Simulation summary

Q: What does transition-state theory on HSE06-D3(BJ)//r2SCAN+rVV10 give for RuO4 adsorbed on a full inhibitor layer of trimethoxy(phenyl)silane (bound by SiPh(OMe)3 + H* → SiC8H11O2* + CH4O; 2.1 per nm²) on amorphous SiO2 with 4.1 OH/nm² (lateral cell area: 1.45 nm²) (remark: not checked against measurements; one patch of a glass that a learned potential made; the slab has a lower form; with estimated vibrations)?
A: The Arrhenius activation energy of molecular desorption (250 °C) is 0.44 eV, the log10 of the rate constant of molecular desorption in s⁻¹ (150 °C) is 10.2, the log10 of the rate constant of molecular desorption in s⁻¹ (250 °C) is 11.2 and the log10 of the rate constant of molecular desorption in s⁻¹ (350 °C) is 11.9.